- C substituting for Si at the (131) twin boundary in C54 TiSi2, one solute atom per 0.73 nm², with a the shortest axis and c the longest: PBEsol (remark: not checked against measurements; the solute relaxes over 1 Å off that site) segregation energy from its most stable form, off the lattice sites beside an empty Si site, in bulk TiSi2 (negative if bound) (most stable site) -1.38 eV
- substitutional C on a Si site at the C54 TiSi2(001)/Ru(0001) coincidence interface, one solute atom per 0.79 nm², matched at 1:3 surface cells, rotated by 29.9°, Ru strained by 2% and 1.4%, with a the shortest axis and c the longest: PBEsol (remark: not checked against measurements; an idealized interface, with no sites tried inside the Ru; the solute relaxes over 1 Å off that site) segregation energy from its most stable form, off the lattice sites beside an empty Si site, in bulk TiSi2 (negative if bound) (most stable site) -0.60 eV